First-principles data

Compound  Space group  Method  Formation enthalpy [eV/atom]
In₂SeS  R3m, rhombohedral  PET-MAD-S 1.6+D3(BJ) (machine-learned potential)  -0.71
Sn₂Te₃Se  Cm, monoclinic  PBE+D3(BJ)  -0.19